Calculated properties

Compound & Case & Theory & Remark & net Si gain per ALD cycle at a substrate temperature of 400 °C [atoms/nm²] & net Ti gain per ALD cycle at a substrate temperature of 400 °C [atoms/nm²] \\
\hline
TiCl4→Si2Cl6→H2 thermal ALD of TiSi2 on Si/Ti-terminated C54 TiSi2(131) (a < b < c) & doses: 10 Pa for 2 s then 100 Pa for 10 s then 100 Pa for 10 s, with 5 s purges & a mean-field microkinetic model on rev-vdW-DF2 (worse than guessing on published processes) & this model missed its lab check; some by-products' volatility is assumed; no growth of TiSi2; that may be false, as this functional puts deposition too far uphill; not yet steady & -0.28 & -0.14 \\